Task: estimate the r²SCAN result for Ge2MgRh2Sr [P4mm].
Answer: Rh 4d orbital occupancy per atom 8.5, centroid of the occupied Rh 4d PDOS (E_F = 0) -3.06 eV, Ge 4s orbital occupancy per atom 1.6, centroid of the occupied Ge 4s PDOS (E_F = 0) -9.04 eV, Ge 4p orbital occupancy per atom 3.2 and centroid of the occupied Ge 4p PDOS (E_F = 0) -3.33 eV

Q: What does r2SCAN+rVV10 give for C14H13IN2PdS [P-1]?
A: The N 2p orbital occupancy per atom is 3.1, the centroid of the occupied N 2p PDOS (E_VBM = 0) is -5.23 eV, the H 1s orbital occupancy per atom is 0.7, the centroid of the occupied H 1s PDOS (E_VBM = 0) is -5.64 eV, the Pd 4d orbital occupancy per atom is 8.9 and the centroid of the occupied Pd 4d PDOS (E_VBM = 0) is -2.00 eV.

Q: What does r2SCAN+rVV10 give for AlBa2Te4 [P21/m]?
A: The Ba 5p orbital occupancy per atom is 6.0, the centroid of the occupied Ba 5p PDOS (E_F = 0) is -13.52 eV, the Al 3p orbital occupancy per atom is 2.0, the Te 5s orbital occupancy per atom is 1.8, the centroid of the occupied Te 5s PDOS (E_F = 0) is -10.80 eV and the Te 5p orbital occupancy per atom is 4.9.

Q: What does r²SCAN give for ZrNbSi [P4/nmm]?
A: The Zr 4d orbital occupancy per atom is 3.1, the centroid of the occupied Zr 4d PDOS (E_F = 0) is -1.83 eV, the Nb 4d orbital occupancy per atom is 4.3, the centroid of the occupied Nb 4d PDOS (E_F = 0) is -2.17 eV, the Si 3p orbital occupancy per atom is 3.0 and the centroid of the occupied Si 3p PDOS (E_F = 0) is -2.90 eV.

Task: estimate the r²SCAN result for La2Ni4Sb3Zn [P-4m2].
Answer: La 5d orbital occupancy per atom 2.4, centroid of the occupied La 5d PDOS (E_F = 0) -2.57 eV, La 4f orbital occupancy per atom 0.2, centroid of the occupied La 4f PDOS (E_F = 0) -1.81 eV, Ni 3d orbital occupancy per atom 9.0 and centroid of the occupied Ni 3d PDOS (E_F = 0) -1.78 eV

Task: estimate the r²SCAN result for MgZr2Ni2 [P4/mbm].
Answer: Zr 4d orbital occupancy per atom 3.3, centroid of the occupied Zr 4d PDOS (E_F = 0) -2.06 eV, Ni 3d orbital occupancy per atom 8.8 and centroid of the occupied Ni 3d PDOS (E_F = 0) -2.19 eV

Task: estimate the r²SCAN result for Y5PdAu4 [P4/mmm].
Answer: Y 4d orbital occupancy per atom 2.1, centroid of the occupied Y 4d PDOS (E_F = 0) -2.55 eV, Pd 4d orbital occupancy per atom 9.3, centroid of the occupied Pd 4d PDOS (E_F = 0) -3.27 eV, Au 5d orbital occupancy per atom 9.6 and centroid of the occupied Au 5d PDOS (E_F = 0) -5.07 eV

Q: What does r2SCAN+rVV10 give for C10H8MnN14 [P-1]?
A: The Mn 3d orbital occupancy per atom is 5.2, the centroid of the occupied Mn 3d PDOS (E_VBM = 0) is -2.09 eV, the C 2p orbital occupancy per atom is 2.5, the centroid of the occupied C 2p PDOS (E_VBM = 0) is -6.27 eV, the N 2p orbital occupancy per atom is 3.1 and the centroid of the occupied N 2p PDOS (E_VBM = 0) is -6.09 eV.

Task: estimate the r²SCAN result for Au4CsKRb2 [R-3m].
Answer: Cs 5p orbital occupancy per atom 6.0, centroid of the occupied Cs 5p PDOS (E_VBM = 0) -9.11 eV, Rb 4p orbital occupancy per atom 6.0, centroid of the occupied Rb 4p PDOS (E_VBM = 0) -11.66 eV, K 3p orbital occupancy per atom 6.0 and centroid of the occupied K 3p PDOS (E_VBM = 0) -14.40 eV

Q: What does r2SCAN+rVV10 give for BeK2Se4V [Fddd]?
A: The K 3p orbital occupancy per atom is 6.0, the centroid of the occupied K 3p PDOS (E_F = 0) is -14.55 eV, the V 3d orbital occupancy per atom is 3.7, the centroid of the occupied V 3d PDOS (E_F = 0) is -2.67 eV, the Se 4p orbital occupancy per atom is 4.7 and the centroid of the occupied Se 4p PDOS (E_F = 0) is -3.04 eV.

Task: estimate the r²SCAN result for Pd7Sb2Y [I4/mmm].
Answer: Sb 5p orbital occupancy per atom 3.3 and centroid of the occupied Sb 5p PDOS (E_F = 0) -4.27 eV

Q: What does r2SCAN+rVV10 give for Ba2RhPd3Bi4 [P-4m2]?
A: The Bi 6s orbital occupancy per atom is 1.8, the centroid of the occupied Bi 6s PDOS (E_F = 0) is -11.22 eV, the Bi 6p orbital occupancy per atom is 3.6 and the centroid of the occupied Bi 6p PDOS (E_F = 0) is -3.02 eV.

Task: estimate the r²SCAN result for Rh4Ge3Si [Pm].
Answer: Si 3p orbital occupancy per atom 2.6 and centroid of the occupied Si 3p PDOS (E_F = 0) -3.94 eV

Q: What does r²SCAN give for SSn3Y5 [P63/mcm]?
A: The Y 4d orbital occupancy per atom is 2.0, the centroid of the occupied Y 4d PDOS (E_F = 0) is -2.42 eV, the Sn 5s orbital occupancy per atom is 1.4, the centroid of the occupied Sn 5s PDOS (E_F = 0) is -7.54 eV, the Sn 5p orbital occupancy per atom is 3.2 and the centroid of the occupied Sn 5p PDOS (E_F = 0) is -2.12 eV.

Task: estimate the r2SCAN+rVV10 result for CdP2Rb2Zn [P-6m2].
Answer: P 3p orbital occupancy per atom 4.7 and centroid of the occupied P 3p PDOS (E_VBM = 0) -2.21 eV

Q: What does r²SCAN give for Eu5Si3 [I4/mcm]?
A: The Eu 5d orbital occupancy per atom is 1.5, the centroid of the occupied Eu 5d PDOS (E_F = 0) is -1.92 eV, the Eu 4f orbital occupancy per atom is 6.8, the centroid of the occupied Eu 4f PDOS (E_F = 0) is -0.36 eV, the Si 3p orbital occupancy per atom is 3.0 and the centroid of the occupied Si 3p PDOS (E_F = 0) is -1.62 eV.

Q: What does r²SCAN give for Ag2MgSr [P63/mmc]?
A: The Ag 4d orbital occupancy per atom is 9.9 and the centroid of the occupied Ag 4d PDOS (E_F = 0) is -5.16 eV.

Task: estimate the r²SCAN result for AlGeTa [C2/c].
Answer: Ta 5d orbital occupancy per atom 4.3, centroid of the occupied Ta 5d PDOS (E_F = 0) -2.19 eV, Al 3p orbital occupancy per atom 2.1, centroid of the occupied Al 3p PDOS (E_F = 0) -3.47 eV, Ge 4s orbital occupancy per atom 1.3 and centroid of the occupied Ge 4s PDOS (E_F = 0) -8.74 eV

Q: What does r2SCAN+rVV10 give for C15H12MoN2O6 [P-1]?
A: The C 2p orbital occupancy per atom is 2.7, the centroid of the occupied C 2p PDOS (E_VBM = 0) is -5.44 eV, the O 2p orbital occupancy per atom is 4.5 and the centroid of the occupied O 2p PDOS (E_VBM = 0) is -4.85 eV.

Task: estimate the r2SCAN+rVV10 result for C14H10CdN12S2 [P21/c].
Answer: Cd 4d orbital occupancy per atom 10, centroid of the occupied Cd 4d PDOS (E_VBM = 0) -7.06 eV, C 2p orbital occupancy per atom 2.5, centroid of the occupied C 2p PDOS (E_VBM = 0) -5.43 eV, N 2p orbital occupancy per atom 3.2 and centroid of the occupied N 2p PDOS (E_VBM = 0) -4.46 eV

Task: estimate the r2SCAN+rVV10 result for Hf4BTe5 [C2/m].
Answer: Te 5p orbital occupancy per atom 4.3 and centroid of the occupied Te 5p PDOS (E_F = 0) -2.77 eV

Task: estimate the r²SCAN result for Ir3PdSi4Sr2 [P-4m2].
Answer: Ir 5d orbital occupancy per atom 8.2, centroid of the occupied Ir 5d PDOS (E_F = 0) -3.23 eV, Pd 4d orbital occupancy per atom 9.3, centroid of the occupied Pd 4d PDOS (E_F = 0) -4.19 eV, Si 3p orbital occupancy per atom 2.9 and centroid of the occupied Si 3p PDOS (E_F = 0) -3.89 eV

Q: What does r²SCAN give for BaIr2Zn5 [Immm]?
A: The Ba 5p orbital occupancy per atom is 6.0, the centroid of the occupied Ba 5p PDOS (E_F = 0) is -13.63 eV, the Ir 5d orbital occupancy per atom is 8.7, the centroid of the occupied Ir 5d PDOS (E_F = 0) is -2.40 eV, the Zn 3d orbital occupancy per atom is 10 and the centroid of the occupied Zn 3d PDOS (E_F = 0) is -7.18 eV.

Task: estimate the r2SCAN+rVV10 result for Br4GaTl [P21/c].
Answer: Br 4p orbital occupancy per atom 5.3 and centroid of the occupied Br 4p PDOS (E_VBM = 0) -1.45 eV